First-principles data

We ran MACE-MPA-0 (machine-learned potential) on tetragonal RuCoAl2 (No. 123) and found that its average volume per atom is 12.7 Å^3/atom. When L11 NiCu (at 3 GPa) is calculated with MACE-MPA-0 (machine-learned potential), the lowest optical phonon frequency at Γ (imaginary shown as negative) is 123.9 cm^-1. We ran rigid-ion Morse (force field) on SnGeSi2O8 (C2) and found that its average volume per atom is 19.6 Å^3/atom. We ran DFT-PBE on cubic Ca2AuAs (No. 225) (+3% biaxial strain in the (110) plane) and found that its average volume per atom is 25.1 Å^3/atom. When a 2D sheet of Cd2SSe is calculated with LAK (remark: doubtful: it includes the strain energy of another functional's geometry), the ΔE_f is -0.55 eV/atom. We ran PET-OMat-S (machine-learned potential) on orthorhombic AlGaAsN (No. 24) and found that its lowest optical phonon frequency at Γ (imaginary shown as negative) is 111.8 cm^-1. We ran DFT-PBE on orthorhombic Lu2ErFe (No. 62) (remark: 4f levels left out) and found that its calculated E_g sampled on the k-grid (possibly larger than the full-zone gap, set to 0 when less than 0.1 eV) is 0.00 eV. When cubic CeOSe (No. 216) (on the lattice of CeOS) is calculated with DFT (LDA), the calculated VBM–CBM gap is 1.17 eV. When monoclinic Sc3In2N5 (No. 12) is calculated with DFT-PBE (remark: doubtful), the hole effective mass (harmonic mean over directions) is 0.790 mₑ. We ran DFT-PBEsol on orthorhombic Sn3SSe2 (No. 71) and found that its ΔE_f is -0.45 eV/atom. We ran rVV10 on GeSb2S2Te2 (R3m) and found that its average volume per atom is 27.8 Å^3/atom. When rhombohedral BaPtZnGa (No. 160) is calculated with PET-OMAD-S (machine-learned potential), the ΔE_f is -0.57 eV/atom. When rhombohedral EuPbTe2 (No. 166) is calculated with DFT-PBE, the a-axis length is 4.647 angstrom, the c lattice constant is 22.85 angstrom, the ρ_calc is 7.159 g/cm^3 and the mean nearest-neighbour (NN) spacing is 3.285 angstrom. When cubic NbCoSn (No. 216) (+0.75% biaxial strain in the (001) plane) is calculated with DFT-PBEsol (remark: doubtful), the average electronic part of the relative permittivity is 24.20 and the polarization-averaged long-wavelength refractive index is 4.920. We ran PET-OMAD-S+D3(BJ) (machine-learned potential) on orthorhombic HfZr2TiO8 (No. 35) (-3% biaxial strain in the (001) plane) and found that its average volume per atom is 11.4 Å^3/atom. We ran PET-OMat-S (machine-learned potential) on orthorhombic CsHgSbSe3 (No. 36) (-1% biaxial strain in the (100) plane) and found that its energy difference ΔE with respect to the unstrained lattice is 0.568 meV/atom and its ⟨σ_∥⟩ (tension positive) is -0.273 GPa. We ran DFT-PBE on ScAl7N8 (Pm) (remark: without LO-TO splitting) and found that its ω_max(Γ) is 792 cm^-1. When monoclinic Mg2CdCaSe4 (No. 8) (+3% biaxial strain in the (001) plane) is calculated with PBE+D3, the m_e* is 0.18 mₑ. When Y2InGaO6 (R3) (at 4 GPa) is calculated with DFT-PBEsol, the average volume per atom is 12.4 Å^3/atom. When a 2D sheet of AsP (+1.5% biaxial strain in its plane) is calculated with PET-OMat-S (machine-learned potential), the energy difference ΔE with respect to the unstrained lattice is 3.641 meV/atom and the average in-plane stress (tensile positive) is 0.909 N/m. When Hf2TiNbN4 (Imma) (Imma order with 62% unlike pairs) is calculated with DFT-PBE, the N(E) within ~0.4 eV of E_F is 0.410 states/eV per atom and the relative energy vs. P2/m ordering is 14.59 meV/atom. When hexagonal LiLa2ZnTl2 (No. 187) is calculated with MACE-MPA-0 (machine-learned potential) (remark: without LO-TO splitting), the ω_max(Γ) is 299 cm^-1. When Li8NbO6 (R-3) is calculated with PET-OMat-S (machine-learned potential) (remark: without LO-TO splitting), the ω_max(Γ) is 669 cm^-1. We ran DFT-PBE on monoclinic Sn4SSeTe2 (No. 10) (-3% biaxial strain in the (001) plane) and found that its energy difference ΔE with respect to the unstrained lattice is 11.89 meV/atom and its ⟨σ_∥⟩ (tension positive) is -2.099 GPa.